[HISS] a Si vacancy with added H near the interface of SiO2 on Si(001) (model 3), 3.4 Å into the Si from interface 1 (remark: one site in one model; includes a wider rearrangement of the stack; the same calculation in HSE06 missed its lab check): 0/-1 trap level above the silicon valence band edge = 0.96 eV